Cu3Au-type Ir$_{3}$Nb, substitutional W on the Nb site, 1 of 8 replaced | HSE06 | near-Fermi-level density of states (DOS, window half-width ≈ 0.4 eV): 0.235 states/eV per atom
Ta2VO6 (C2/m) | HSE06 | unit-cell parameter a: 9.880 Å | b-axis length: 3.744 Å | unit-cell edge length c: 6.824 Å | density: 7.471 g/cc | average nearest-neighbor distance: 1.891 Å | β (conventional cell): 116.4 °
TiClI$_{2}$ (Ama2), substitutional Zr on the Ti site, 1 of 8 replaced | rVV10 (remark: doubtful) | substitution energy E$_{sub}$: -0.66 eV
(11$\bar{2}$0)-oriented ZnLaSi surface (P$\bar{6}$m2), 4.2 Å thick | PET-OMAD-S (machine-learned potential) | surface energy: 1.11 J m⁻²
CuPt$_{7}$ (Fm$\bar{3}$m), substitutional Ga on the Cu site, 1 of 4 replaced | HSE06 | near-Fermi-level density of states (DOS, window half-width ≈ 0.4 eV): 0.834 states/eV per atom
(100)-oriented GaAu$_{2}$LaSi surface (P4/nmm), 6.5 Å thick | BLYP (remark: doubtful) | near-Fermi-level density of states (DOS, window half-width ≈ 0.2 eV): 0.459 states/eV per atom
RuLaBa$_{2}$S$_{6}$ (Fm$\bar{3}$m) | GGA-PBEsol (remark: not the ground state) | E$_{form}$: -1.35 eV/atom
ordered In$_{0.75}$Ga$_{0.25}$As (P3m1), neutral In antisite on the As site (site 1 of 4), 32-atom supercell | r²SCAN | mean radial displacement of the defect's first coordination shell (positive outward): 0.123 Å | displacement d$_{max}$ of the most displaced host atom: 0.158 Å
(100)-oriented CuPd$_{2}$Ta surface (I4/mmm), 3.8 Å thick | HSE06 | calculated E$_{g}$: 0.00 eV
TaS2 (R-3m), Ni substituting for Ta, 1 in 8 | HSE06+D3(BJ) | near-Fermi-level density of states (DOS, window half-width ≈ 0.4 eV): 0.277 states/eV per atom | spin polarisation of the electronic states near the Fermi level: 2.01 % | total magnetization of the cell: 2.024 Bohr magnetons | largest on-site spin moment: 1.474 Bohr magnetons
AgRu$_{2}$Y$_{4}$, (0001) thin film, ~8 Å thick, indexed on the ordered crystal's axes, outermost Y replaced by La | HSE06 | near-Fermi-level density of states (DOS, window half-width ≈ 0.2 eV): 0.405 states/eV per atom
HgZn$_{3}$Cd$_{4}$Se$_{4}$Te$_{4}$ (Cm) | Stillinger-Weber (force field) | Hill shear modulus: 20.61 GPa | VRH-averaged elastic modulus E: 54.45 GPa | maximum zone-centre phonon frequency ω$_{max}$ of the modelled cell: 301.1 cm⁻¹ | mixing energy relative to CdZnSeTe and CdHgSeTe in the R3m structure: -0.696 meV atom⁻¹ | ν$_{VRH}$: 0.321 | polycrystalline longitudinal sound velocity: 3.581 km s⁻¹
AgZn$_{8}$Se$_{9}$ (Cm), middle dopant pair | HSE06 | calculated largest gap near E$_{F}$: 2.111 eV | calculated electronic gap between occupied and empty levels: 0.000 eV
LaAgOSe (P4/nmm), neutral H interstitial, 32-atom cell | MS0 | calculated largest gap near E$_{F}$: 1.630 eV | calculated electronic gap between occupied and empty levels: 0.000 eV
ordered GaAs$_{0.125}$Sb$_{0.875}$ (Amm2), neutral Ga interstitial, 32-atom supercell | HSE06 | calculated largest gap near E$_{F}$: 0.619 eV | calculated electronic gap between occupied and empty levels: 0.000 eV
Mo$_{3}$RbS$_{3}$ (P6$_{3}$/m), substitutional Cs on the Rb site, 1 of 4 replaced | HSE06 (remark: doubtful: the cell isn't fully relaxed) | calculated electronic gap between occupied and empty levels: 0.134 eV